Relaxed structures from a DFT study of AlH(CH3) adsorbed on Al-terminated Al3Ta(110) precovered with 7.2 Br per nm²

They can include metastable forms and reference structures, such as a clean host or a free molecule. Learned potentials proposed many of the starting structures, and made any amorphous part.

A slab (Al67Br10CH4Ta18), relaxed in rev-vdW-DF2 with the first 48 atoms held:
100
Lattice="10.8783 0 0 -2.7196 12.8247 0 0 0 27.5" pbc="T T F"
Al 1.36 2.138 6
Al 4.079 2.138 6
Al 6.799 2.138 6
Al 9.518 2.138 6
Al -1.36 6.412 6
Al 1.36 6.412 6
Al 4.079 6.412 6
Al 6.799 6.412 6
Al -1.36 10.687 6
Al 1.36 10.687 6
Al 4.079 10.687 6
Al 6.799 10.687 6
Al 0 0 7.36
Ta 2.72 0 7.36
Al 5.439 0 7.36
Ta 8.159 0 7.36
Ta 0 4.275 7.36
Al 2.72 4.275 7.36
Ta 5.439 4.275 7.36
Al 8.159 4.275 7.36
Al 0 8.55 7.36
Ta 2.72 8.55 7.36
Al 5.439 8.55 7.36
Ta 8.159 8.55 7.36
Al 1.36 2.138 8.72
Al 4.079 2.138 8.72
Al 6.799 2.138 8.72
Al 9.518 2.138 8.72
Al -1.36 6.412 8.72
Al 1.36 6.412 8.72
Al 4.079 6.412 8.72
Al 6.799 6.412 8.72
Al -1.36 10.687 8.72
Al 1.36 10.687 8.72
Al 4.079 10.687 8.72
Al 6.799 10.687 8.72
Ta 0 0 10.079
Al 2.72 0 10.079
Ta 5.439 0 10.079
Al 8.159 0 10.079
Al 0 4.275 10.079
Ta 2.72 4.275 10.079
Al 5.439 4.275 10.079
Ta 8.159 4.275 10.079
Ta 0 8.55 10.079
Al 2.72 8.55 10.079
Ta 5.439 8.55 10.079
Al 8.159 8.55 10.079
Al 4.065 2.125 11.41
Al 6.814 2.128 11.412
Al -1.355 6.424 11.408
Al 1.353 6.417 11.382
Al 4.076 6.387 11.405
Al 6.799 6.392 11.422
Al -1.362 10.682 11.425
Al 1.362 10.684 11.406
Al 4.078 10.682 11.41
Al 6.798 10.68 11.43
Al 1.347 2.161 11.572
Al 9.521 2.172 11.587
Ta 5.43 4.237 12.741
Ta 0.008 4.394 12.71
Ta 2.723 8.538 12.72
Ta 8.152 8.524 12.816
Ta -0.011 12.776 12.796
Ta 5.449 12.782 12.794
Al 2.715 4.229 12.91
Al 8.156 12.792 12.892
Al 8.155 4.275 12.974
Al 5.411 8.531 13.02
Al 0.029 8.553 12.965
Al 2.72 12.805 12.968
Al 4.09 2.123 14.094
Al 6.782 2.128 14.09
Al 6.708 6.337 14.126
Al -1.315 6.389 14.106
Al 1.392 6.406 14.062
Al 4.069 6.374 14.094
Al 1.379 10.684 14.107
Al 4.071 10.679 14.106
Al -1.346 10.614 14.161
Al 6.773 10.606 14.164
H 8.201 7.841 14.544
Al 1.695 0.974 15.032
Al 9.195 1.002 15.019
Br 0.028 3.034 15.043
Br 2.732 6.134 16.225
Br 2.721 10.962 16.261
Br 3.32 2.091 16.548
Br 7.594 2.188 16.524
Br 6.512 6.427 16.622
Br -0.993 6.49 16.604
Br 6.387 9.944 16.643
Br -0.938 9.978 16.627
Br -0.01 0.244 16.775
Al 8.173 8.272 17.273
C 8.147 8.269 19.222
H 8.793 7.479 19.631
H 7.123 8.1 19.588
H 8.493 9.237 19.614

A slab (Al67Br10CH4Ta18), relaxed in rev-vdW-DF2 with the first 48 atoms held:
100
Lattice="10.8783 0 0 -2.7196 12.8247 0 0 0 27.5" pbc="T T F"
Al 1.36 2.138 6
Al 4.079 2.138 6
Al 6.799 2.138 6
Al 9.518 2.138 6
Al -1.36 6.412 6
Al 1.36 6.412 6
Al 4.079 6.412 6
Al 6.799 6.412 6
Al -1.36 10.687 6
Al 1.36 10.687 6
Al 4.079 10.687 6
Al 6.799 10.687 6
Al 0 0 7.36
Ta 2.72 0 7.36
Al 5.439 0 7.36
Ta 8.159 0 7.36
Ta 0 4.275 7.36
Al 2.72 4.275 7.36
Ta 5.439 4.275 7.36
Al 8.159 4.275 7.36
Al 0 8.55 7.36
Ta 2.72 8.55 7.36
Al 5.439 8.55 7.36
Ta 8.159 8.55 7.36
Al 1.36 2.138 8.72
Al 4.079 2.138 8.72
Al 6.799 2.138 8.72
Al 9.518 2.138 8.72
Al -1.36 6.412 8.72
Al 1.36 6.412 8.72
Al 4.079 6.412 8.72
Al 6.799 6.412 8.72
Al -1.36 10.687 8.72
Al 1.36 10.687 8.72
Al 4.079 10.687 8.72
Al 6.799 10.687 8.72
Ta 0 0 10.079
Al 2.72 0 10.079
Ta 5.439 0 10.079
Al 8.159 0 10.079
Al 0 4.275 10.079
Ta 2.72 4.275 10.079
Al 5.439 4.275 10.079
Ta 8.159 4.275 10.079
Ta 0 8.55 10.079
Al 2.72 8.55 10.079
Ta 5.439 8.55 10.079
Al 8.159 8.55 10.079
Al 1.356 2.15 11.415
Al 4.078 2.15 11.414
Al 6.81 2.159 11.436
Al 1.369 6.393 11.407
Al 4.081 6.414 11.394
Al 6.792 6.438 11.425
Al 9.513 6.417 11.438
Al -1.348 10.685 11.407
Al 6.783 10.692 11.403
Al 9.522 2.156 11.454
Al 1.366 10.65 11.566
Al 4.071 10.666 11.56
Ta 5.441 4.303 12.724
Ta 2.729 8.454 12.695
Ta 8.145 8.578 12.726
Ta 2.732 0.016 12.758
Ta 8.149 0.039 12.759
Al 5.439 -0.001 12.869
Al -0.001 8.599 12.949
Al 5.432 8.591 12.915
Al 8.151 12.804 12.917
Ta 0.019 4.28 13.017
Al 2.737 4.304 13.005
Al 8.159 4.31 13.018
Al 1.412 2.011 14.086
Al 4.083 2.199 14.071
Al 6.735 2.202 14.138
Al 4.096 6.439 14.081
Al 1.393 6.533 14.103
Al -1.392 10.691 14.087
Al 6.787 10.7 14.082
Al 9.446 2.038 14.225
Al 6.795 6.463 14.175
Al 9.478 6.534 14.183
H 0.104 4.208 14.976
Br 2.764 9.847 15.039
Al 1.033 11.825 14.992
Al 4.429 11.941 15.024
Br 0.154 1.325 16.178
Br 5.308 6.802 16.233
Br 7.74 2.715 16.315
Br 8.909 6.421 16.489
Br -0.55 10.636 16.51
Br 3.096 3.342 16.631
Al 0.872 4.294 16.585
Br 1.563 6.649 16.622
Br 6.011 10.817 16.558
Br 2.641 12.773 16.704
H 9.738 3.721 18.095
C -0.088 3.989 18.255
H 0.403 3.17 18.802
H -0.051 4.905 18.864

A slab (Al67Br10CH4Ta18), relaxed in rev-vdW-DF2 with the first 48 atoms held:
100
Lattice="10.8783 0 0 -2.7196 12.8247 0 0 0 27.5" pbc="T T F"
Al 1.36 2.138 6
Al 4.079 2.138 6
Al 6.799 2.138 6
Al 9.518 2.138 6
Al -1.36 6.412 6
Al 1.36 6.412 6
Al 4.079 6.412 6
Al 6.799 6.412 6
Al -1.36 10.687 6
Al 1.36 10.687 6
Al 4.079 10.687 6
Al 6.799 10.687 6
Al 0 0 7.36
Ta 2.72 0 7.36
Al 5.439 0 7.36
Ta 8.159 0 7.36
Ta 0 4.275 7.36
Al 2.72 4.275 7.36
Ta 5.439 4.275 7.36
Al 8.159 4.275 7.36
Al 0 8.55 7.36
Ta 2.72 8.55 7.36
Al 5.439 8.55 7.36
Ta 8.159 8.55 7.36
Al 1.36 2.138 8.72
Al 4.079 2.138 8.72
Al 6.799 2.138 8.72
Al 9.518 2.138 8.72
Al -1.36 6.412 8.72
Al 1.36 6.412 8.72
Al 4.079 6.412 8.72
Al 6.799 6.412 8.72
Al -1.36 10.687 8.72
Al 1.36 10.687 8.72
Al 4.079 10.687 8.72
Al 6.799 10.687 8.72
Ta 0 0 10.079
Al 2.72 0 10.079
Ta 5.439 0 10.079
Al 8.159 0 10.079
Al 0 4.275 10.079
Ta 2.72 4.275 10.079
Al 5.439 4.275 10.079
Ta 8.159 4.275 10.079
Ta 0 8.55 10.079
Al 2.72 8.55 10.079
Ta 5.439 8.55 10.079
Al 8.159 8.55 10.079
Al 6.82 2.14 11.41
Al 1.325 2.167 11.427
Al 4.072 2.154 11.42
Al -1.326 6.438 11.388
Al 1.372 6.411 11.389
Al 4.086 6.391 11.406
Al 6.814 6.414 11.411
Al -1.355 10.699 11.402
Al 6.786 10.684 11.411
Al 9.516 2.169 11.619
Al 4.068 10.625 11.568
Al 1.369 10.659 11.561
Ta 2.715 8.424 12.699
Ta 8.186 8.562 12.71
Ta 2.71 0.028 12.765
Ta 0.037 4.367 12.754
Ta 5.425 12.771 12.814
Ta 5.477 4.303 12.888
Al 8.189 4.343 12.916
Al 0.019 8.611 12.887
Al 5.442 8.558 12.932
Al 2.713 12.79 12.884
Al 10.861 0.028 13.001
Al 2.739 4.296 12.962
Al 6.825 2.157 14.042
Al 1.445 2.11 14.094
Al 4.118 2.14 14.114
Al 1.35 6.449 14.078
Al -1.335 6.518 14.092
Al 4.064 6.472 14.11
Al 6.877 6.534 14.102
Al 6.848 10.599 14.083
Al -1.364 10.681 14.082
Al 4.337 11.561 14.928
Br 2.544 9.744 15.041
Al 0.975 11.917 15.038
Al 8.985 1.085 15.087
Br -0.434 3.253 15.281
H 7.655 2.264 15.518
Al 5.569 4.487 15.743
Br 0.03 6.873 16.221
Br 2.831 2.398 16.296
Br 5.793 10.068 16.322
Br 7.238 6.388 16.53
Br 3.724 6.102 16.551
Br -0.644 10.832 16.56
Br 2.791 12.618 16.689
Br 9.552 0.546 17.265
H 5.527 2.468 17.432
C 5.947 3.479 17.396
H 7.035 3.406 17.547
H 5.526 4.058 18.235

A slab (Al67Br10CH4Ta18), relaxed in rev-vdW-DF2 with the first 48 atoms held:
100
Lattice="10.8783 0 0 -2.7196 12.8247 0 0 0 27.5" pbc="T T F"
Al 1.36 2.138 6
Al 4.079 2.138 6
Al 6.799 2.138 6
Al 9.518 2.138 6
Al -1.36 6.412 6
Al 1.36 6.412 6
Al 4.079 6.412 6
Al 6.799 6.412 6
Al -1.36 10.687 6
Al 1.36 10.687 6
Al 4.079 10.687 6
Al 6.799 10.687 6
Al 0 0 7.36
Ta 2.72 0 7.36
Al 5.439 0 7.36
Ta 8.159 0 7.36
Ta 0 4.275 7.36
Al 2.72 4.275 7.36
Ta 5.439 4.275 7.36
Al 8.159 4.275 7.36
Al 0 8.55 7.36
Ta 2.72 8.55 7.36
Al 5.439 8.55 7.36
Ta 8.159 8.55 7.36
Al 1.36 2.138 8.72
Al 4.079 2.138 8.72
Al 6.799 2.138 8.72
Al 9.518 2.138 8.72
Al -1.36 6.412 8.72
Al 1.36 6.412 8.72
Al 4.079 6.412 8.72
Al 6.799 6.412 8.72
Al -1.36 10.687 8.72
Al 1.36 10.687 8.72
Al 4.079 10.687 8.72
Al 6.799 10.687 8.72
Ta 0 0 10.079
Al 2.72 0 10.079
Ta 5.439 0 10.079
Al 8.159 0 10.079
Al 0 4.275 10.079
Ta 2.72 4.275 10.079
Al 5.439 4.275 10.079
Ta 8.159 4.275 10.079
Ta 0 8.55 10.079
Al 2.72 8.55 10.079
Ta 5.439 8.55 10.079
Al 8.159 8.55 10.079
Al 1.359 2.145 11.401
Al 6.788 2.13 11.42
Al 9.522 2.1 11.435
Al 4.075 2.16 11.413
Al 1.367 6.395 11.42
Al 6.785 6.404 11.446
Al 9.508 6.402 11.417
Al 4.067 10.684 11.393
Al 6.818 10.681 11.388
Al 4.082 6.401 11.459
Al -1.35 10.718 11.581
Al 1.356 10.724 11.589
Ta 2.72 0.115 12.693
Ta -0.009 4.267 12.705
Ta 8.169 8.502 12.746
Ta 2.707 8.51 12.75
Ta 5.415 4.311 12.873
Al 8.154 4.276 12.942
Al 0 8.53 12.862
Al 5.435 8.506 12.903
Al -2.694 12.805 12.932
Ta 5.45 12.756 12.901
Al 2.699 4.261 12.965
Al 2.715 12.806 12.964
Al 1.375 2.133 14.117
Al 4.064 2.072 14.113
Al 6.819 2.209 14.088
Al -1.344 6.342 14.13
Al 1.319 6.345 14.121
Al 4.043 10.588 14.058
Al 6.861 10.572 14.052
Al 9.609 2.217 14.15
Al 6.832 6.462 14.21
Al 4.021 6.463 14.256
Al -1.663 9.445 14.995
Al 1.678 9.481 14.992
Br -0.006 11.528 15.028
Br 8.36 0.529 15.684
H 6.952 2.812 15.682
Al 5.637 3.944 15.724
Br 5.475 7.487 16.115
Br 2.348 5.736 16.285
Br 8.695 5.688 16.32
Br 0.539 2.116 16.372
Br 4.247 1.798 16.526
Br 7.611 10.597 16.499
Br 3.303 10.665 16.492
Br 0.027 8.63 16.713
C 5.677 4.518 17.617
H 6.296 5.394 17.831
H 4.651 4.716 17.96
H 6.066 3.654 18.179

A slab (Al66Br10Ta18), relaxed in rev-vdW-DF2 with the first 48 atoms held:
94
Lattice="10.8783 0 0 -2.7196 12.8247 0 0 0 27.5" pbc="T T F"
Al 1.36 2.138 6
Al 4.079 2.138 6
Al 6.799 2.138 6
Al 9.518 2.138 6
Al -1.36 6.412 6
Al 1.36 6.412 6
Al 4.079 6.412 6
Al 6.799 6.412 6
Al -1.36 10.687 6
Al 1.36 10.687 6
Al 4.079 10.687 6
Al 6.799 10.687 6
Al 0 0 7.36
Ta 2.72 0 7.36
Al 5.439 0 7.36
Ta 8.159 0 7.36
Ta 0 4.275 7.36
Al 2.72 4.275 7.36
Ta 5.439 4.275 7.36
Al 8.159 4.275 7.36
Al 0 8.55 7.36
Ta 2.72 8.55 7.36
Al 5.439 8.55 7.36
Ta 8.159 8.55 7.36
Al 1.36 2.138 8.72
Al 4.079 2.138 8.72
Al 6.799 2.138 8.72
Al 9.518 2.138 8.72
Al -1.36 6.412 8.72
Al 1.36 6.412 8.72
Al 4.079 6.412 8.72
Al 6.799 6.412 8.72
Al -1.36 10.687 8.72
Al 1.36 10.687 8.72
Al 4.079 10.687 8.72
Al 6.799 10.687 8.72
Ta 0 0 10.079
Al 2.72 0 10.079
Ta 5.439 0 10.079
Al 8.159 0 10.079
Al 0 4.275 10.079
Ta 2.72 4.275 10.079
Al 5.439 4.275 10.079
Ta 8.159 4.275 10.079
Ta 0 8.55 10.079
Al 2.72 8.55 10.079
Ta 5.439 8.55 10.079
Al 8.159 8.55 10.079
Al 9.53 2.143 11.445
Al 4.065 2.162 11.431
Al 6.809 2.158 11.429
Al 1.368 6.388 11.435
Al 4.087 6.407 11.392
Al 6.795 6.435 11.45
Al 9.511 6.417 11.414
Al -1.344 10.691 11.41
Al 6.788 10.696 11.408
Al 1.348 2.145 11.453
Al 1.366 10.649 11.593
Al 4.075 10.658 11.584
Ta -0.009 4.271 12.743
Ta 5.446 4.309 12.72
Ta 2.732 8.43 12.693
Ta 8.158 8.58 12.735
Ta 2.725 0.04 12.769
Ta 8.156 0.04 12.763
Al 5.44 0.005 12.882
Al 5.444 8.562 12.934
Al 0.001 0.05 12.974
Al 2.711 4.307 12.968
Al 8.159 4.293 12.959
Al 0.007 8.548 12.97
Al 4.105 2.187 14.135
Al 6.783 2.193 14.139
Al -1.324 6.41 14.108
Al 4.078 6.414 14.094
Al -1.364 10.711 14.08
Al 6.792 10.714 14.079
Al 9.497 2.169 14.237
Al 1.359 6.421 14.23
Al 1.388 2.177 14.256
Al 6.813 6.425 14.291
Br 2.74 9.822 15.027
Al 1.021 11.862 15.019
Al 4.415 11.894 15.025
Br -0.002 1.471 16.238
Br 7.572 2.729 16.345
Br 3.251 2.864 16.29
Br 8.572 6.253 16.299
Br 5.128 6.835 16.253
Br -0.573 10.658 16.505
Br 6.03 10.752 16.525
Br 1.401 6.417 16.574
Br 2.691 12.682 16.729
